Computed values

Calculations on a T-phase (P4mm) BaTiO3 (001) layer between two grounded Pt (001) contacts (17 cation planes thick, ending in BaO, fcc Pt strained to fit the film, abrupt single-domain model, planes counted from the interface that the polarization points away from) with r²SCAN+rVV10 (remark: not checked against measurements) yield a mean cation Bader charge in cation plane 7 of 1.56 e, a mean cation Bader charge in cation plane 8 of 2.28 e, a mean cation Bader charge in cation plane 9 of 1.56 e, a mean cation Bader charge in cation plane 10 of 2.28 e, a mean cation Bader charge in cation plane 11 of 1.56 e and a mean cation Bader charge in cation plane 12 of 2.28 e.

With r²SCAN+rVV10, we obtain for a parallel-plate capacitor of wurtzite-type AlN(0001) with both Rh(111) plates grounded (8 cation planes thick, fcc Rh strained to fit the film, abrupt single-domain model, planes counted from the interface that the polarization points away from) (remark: not checked against measurements) a mean cation Bader charge in cation plane 7 of 2.40 e and a mean cation Bader charge in cation plane 8 of 2.31 e.

With r²SCAN+rVV10, we obtain for (001)-oriented o-ZrO2 (Pca2_1) between two shorted SrVO3(001) electrodes terminated by VO2 planes (8 cation planes thick, cubic perovskite SrVO3 strained to fit the film, abrupt single-domain model, polarization counted from cubic fluorite, planes counted from the interface that the polarization points away from) (remark: not checked against measurements; the electrode is strained by up to 6.3%; an electrode reconstructed) a mean cation Bader charge in cation plane 7 of 2.69 e and a mean cation Bader charge in cation plane 8 of 2.66 e.

With r²SCAN+rVV10, we obtain for a parallel-plate capacitor of wurtzite-type AlN(0001) with both Mo(110) plates grounded (10 cation planes thick, bcc Mo strained to fit the film, abrupt single-domain model, planes counted from the interface that the polarization points away from) (remark: not checked against measurements) a mean cation Bader charge in cation plane 7 of 2.40 e, a mean cation Bader charge in cation plane 8 of 2.40 e, a mean cation Bader charge in cation plane 9 of 2.39 e and a mean cation Bader charge in cation plane 10 of 2.16 e.

With r²SCAN+rVV10, we obtain for a shorted capacitor of polar (Pca21) Hf0.5Zr0.5O2 (001) between W(110) electrodes (8 cation planes thick, ordered alloy, at +1% biaxial strain, bcc W strained to fit the film, abrupt single-domain model, polarization counted from cubic fluorite, planes counted from the interface that the polarization points away from) (remark: not checked against measurements) a mean cation Bader charge in cation plane 7 of 2.66 e and a mean cation Bader charge in cation plane 8 of 2.28 e.

Calculations on a short-circuited Ir(110)/Hf0.5Zr0.5O2(001)/Ir(110) capacitor with a polar Pca2_1 film (8 cation planes thick, ordered alloy, fcc Ir strained to fit the film, abrupt single-domain model, polarization counted from cubic fluorite, polarized from bottom to top, with one O vacancy in the outermost layer at the top interface, one per 79 Å², neutral cell, planes counted from the interface that the polarization points away from) with r²SCAN+rVV10 (remark: not checked against measurements) yield a mean cation Bader charge in cation plane 7 of 2.66 e and a mean cation Bader charge in cation plane 8 of 2.41 e.

Calculations on a parallel-plate capacitor of wurtzite-type GaN(0001) with both Pd(111) plates grounded (8 cation planes thick, fcc Pd strained to fit the film, abrupt single-domain model, planes counted from the interface that the polarization points away from) with r²SCAN+rVV10 (remark: not checked against measurements) yield a mean cation Bader charge in cation plane 7 of 1.61 e and a mean cation Bader charge in cation plane 8 of 1.40 e.

Calculations on a short-circuited Mo(110)/Hf0.5Zr0.5O2(001)/Mo(110) capacitor with a polar Pca2_1 film (8 cation planes thick, ordered alloy, bcc Mo strained to fit the film, abrupt single-domain model, polarization counted from cubic fluorite, with Ti in place of all the outermost cations at its top interface, polarized toward the top interface, planes counted from the interface that the polarization points away from) with r²SCAN+rVV10 (remark: not checked against measurements) yield a mean cation Bader charge in cation plane 7 of 2.66 e and a mean cation Bader charge in cation plane 8 of 1.95 e.

With r²SCAN+rVV10, we obtain for a parallel-plate capacitor of wurtzite-type AlN(0001) with both Pd(111) plates grounded (8 cation planes thick, fcc Pd strained to fit the film, abrupt single-domain model, planes counted from the interface that the polarization points away from) (remark: not checked against measurements) a mean cation Bader charge in cation plane 7 of 2.40 e and a mean cation Bader charge in cation plane 8 of 2.32 e.

With r²SCAN+rVV10, we obtain for a shorted capacitor of tetragonal (P4mm) PbTiO3 (001) between SrO-ended SrRuO3(001) electrodes (17 cation planes thick, ending in TiO2, at -3% biaxial strain, cubic perovskite SrRuO3 strained to fit the film, abrupt single-domain model, planes counted from the interface that the polarization points away from) (remark: not checked against measurements) a mean cation Bader charge in cation plane 7 of 2.28 e, a mean cation Bader charge in cation plane 8 of 1.43 e, a mean cation Bader charge in cation plane 9 of 2.28 e, a mean cation Bader charge in cation plane 10 of 1.43 e, a mean cation Bader charge in cation plane 11 of 2.28 e and a mean cation Bader charge in cation plane 12 of 1.43 e.

With r²SCAN+rVV10, we obtain for a short-circuited Ta(110)/Hf0.5Zr0.5O2(001)/Ta(110) capacitor with a polar Pca2_1 film (8 cation planes thick, ordered alloy, bcc Ta strained to fit the film, abrupt single-domain model, polarization counted from cubic fluorite, planes counted from the interface that the polarization points away from) (remark: not checked against measurements) a mean cation Bader charge in cation plane 7 of 2.66 e and a mean cation Bader charge in cation plane 8 of 2.22 e.

With r²SCAN+rVV10, we obtain for a shorted capacitor of tetragonal (P4mm) PbZr0.5Ti0.5O3 (001) between Cu(001) electrodes (17 cation planes thick, ending in PbO, ordered alloy, fcc Cu strained to fit the film, single domain, planes counted from the interface that the polarization points away from) (remark: not checked against measurements; an interface reacted) a mean cation Bader charge in cation plane 7 of 1.40 e, a mean cation Bader charge in cation plane 8 of 2.46 e, a mean cation Bader charge in cation plane 9 of 1.40 e, a mean cation Bader charge in cation plane 10 of 2.46 e, a mean cation Bader charge in cation plane 11 of 1.40 e and a mean cation Bader charge in cation plane 12 of 2.46 e.

Calculations on a T-phase (P4mm) BaTiO3 (001) layer between two grounded Rh (001) contacts (17 cation planes thick, ending in BaO, fcc Rh strained to fit the film, abrupt single-domain model, planes counted from the interface that the polarization points away from) with r²SCAN+rVV10 (remark: not checked against measurements) yield a mean cation Bader charge in cation plane 7 of 1.56 e, a mean cation Bader charge in cation plane 8 of 2.28 e, a mean cation Bader charge in cation plane 9 of 1.56 e, a mean cation Bader charge in cation plane 10 of 2.28 e, a mean cation Bader charge in cation plane 11 of 1.56 e and a mean cation Bader charge in cation plane 12 of 2.28 e.

Calculations on a shorted FeCAP made of (001)-oriented Pca21 ZrO2 and (0001)-oriented, tungsten-terminated WN electrodes (8 cation planes thick, NiAs-type WN strained to fit the film, abrupt single-domain model, polarization counted from cubic fluorite, planes counted from the interface that the polarization points away from) with r²SCAN+rVV10 (remark: not checked against measurements; the electrode is strained by up to 6.8%) yield a mean cation Bader charge in cation plane 7 of 2.68 e and a mean cation Bader charge in cation plane 8 of 2.33 e.

With r²SCAN+rVV10, we obtain for a shorted GaN thin-film capacitor (wurtzite structure, (0001) orientation) with WN(0001) electrodes terminated by tungsten (8 cation planes thick, NiAs-type WN strained to fit the film, single domain, planes counted from the interface that the polarization points away from) (remark: not checked against measurements; an interface reacted) a mean cation Bader charge in cation plane 7 of 1.29 e and a mean cation Bader charge in cation plane 8 of 0.59 e.

With r²SCAN+rVV10, we obtain for a hexagonal wurtzite Al0.67Sc0.33N(0001) slab between the Si-terminated (111) surfaces of two CoSi2 electrodes shorted together (8 cation planes thick, ordered alloy with zigzag chains of the rarer cation, fluorite-type CoSi2 strained to fit the film, abrupt single-domain model, planes counted from the interface that the polarization points away from) (remark: not checked against measurements; an electrode reconstructed) a mean cation Bader charge in cation plane 7 of 2.23 e and a mean cation Bader charge in cation plane 8 of 2.15 e.

With r²SCAN+rVV10, we obtain for a shorted capacitor of tetragonal (P4mm) BaTiO3 (001) between Ag(001) electrodes (16 cation planes thick, ending in TiO2 below and BaO above, fcc Ag strained to fit the film, abrupt single-domain model, polarized toward the top interface, reached by spontaneous reversal from the opposite polarity, planes counted from the interface that the polarization points away from) (remark: not checked against measurements) a mean cation Bader charge in cation plane 7 of 2.28 e, a mean cation Bader charge in cation plane 8 of 1.56 e, a mean cation Bader charge in cation plane 9 of 2.29 e, a mean cation Bader charge in cation plane 10 of 1.56 e, a mean cation Bader charge in cation plane 11 of 2.29 e and a mean cation Bader charge in cation plane 12 of 1.56 e.

Calculations on a shorted capacitor of polar (Pca21) Hf0.5Zr0.5O2 (001) between Ti-ended TiN(111) electrodes (8 cation planes thick, ordered alloy, rock-salt TiN strained to fit the film, abrupt single-domain model, polarization counted from cubic fluorite, polarized from bottom to top, with one O vacancy in the outermost layer at the bottom interface, one per 79 Å², neutral cell, planes counted from the interface that the polarization points away from) with r²SCAN+rVV10 (remark: not checked against measurements; the film became distorted at an interface) yield a mean cation Bader charge in cation plane 7 of 2.54 e and a mean cation Bader charge in cation plane 8 of 1.96 e.

Calculations on a shorted AlN thin-film capacitor (wurtzite structure, (0001) orientation) with ZrB2(0001) electrodes terminated by boron (8 cation planes thick, AlB2-type ZrB2 strained to fit the film, abrupt single-domain model, planes counted from the interface that the polarization points away from) with r²SCAN+rVV10 (remark: not checked against measurements) yield a mean cation Bader charge in cation plane 7 of 2.40 e and a mean cation Bader charge in cation plane 8 of 2.36 e.

With r²SCAN+rVV10, we obtain for a parallel-plate capacitor of wurtzite-type Al0.67Sc0.33N(0001) with both Pt(111) plates grounded (8 cation planes thick, ordered alloy with zigzag chains of the rarer cation, fcc Pt strained to fit the film, abrupt single-domain model, with Mg in place of all the outermost cations at its top interface, polarized toward the top interface, polarity named as it started, planes counted from the interface that the polarization points away from) (remark: not checked against measurements; the film didn't stay uniform, so its phase and any polarization are only the starting ones) a mean cation Bader charge in cation plane 7 of 2.23 e and a mean cation Bader charge in cation plane 8 of 1.66 e.

Calculations on a shorted capacitor of polar (Pca21) ZrO2 (001) between CoAl(110) electrodes (8 cation planes thick, CsCl-type CoAl strained to fit the film, abrupt single-domain model, polarization counted from cubic fluorite, planes counted from the interface that the polarization points away from) with r²SCAN+rVV10 (remark: not checked against measurements; the electrode is strained by up to 6.5%) yield a mean cation Bader charge in cation plane 7 of 2.68 e and a mean cation Bader charge in cation plane 8 of 2.38 e.

With r²SCAN+rVV10, we obtain for a short-circuited Pt(110)/Hf0.5Zr0.5O2(001)/Pt(110) capacitor with a polar Pca2_1 film (8 cation planes thick, ordered alloy, fcc Pt strained to fit the film, abrupt single-domain model, polarization counted from cubic fluorite, planes counted from the interface that the polarization points away from) (remark: not checked against measurements; the electrode is strained by up to 5.7%; an electrode reconstructed) a mean cation Bader charge in cation plane 7 of 2.67 e and a mean cation Bader charge in cation plane 8 of 2.51 e.

With r²SCAN+rVV10, we obtain for a shorted capacitor of polar (Pca21) ZrO2 (001) between Rh(111) electrodes (8 cation planes thick, fcc Rh strained to fit the film, abrupt single-domain model, polarization counted from cubic fluorite, planes counted from the interface that the polarization points away from) (remark: not checked against measurements) a mean cation Bader charge in cation plane 7 of 2.68 e and a mean cation Bader charge in cation plane 8 of 2.45 e.

With r²SCAN+rVV10, we obtain for a parallel-plate capacitor of wurtzite-type Al0.67Sc0.33N(0001) with both Al(111) plates grounded (8 cation planes thick, ordered alloy with zigzag chains of the rarer cation, fcc Al strained to fit the film, abrupt single-domain model, with 1/3 N added for each outermost cation at its top interface, polarized away from the top interface, planes counted from the interface that the polarization points away from) (remark: not checked against measurements; an electrode reconstructed) a mean cation Bader charge in cation plane 7 of 2.23 e and a mean cation Bader charge in cation plane 8 of 2.05 e.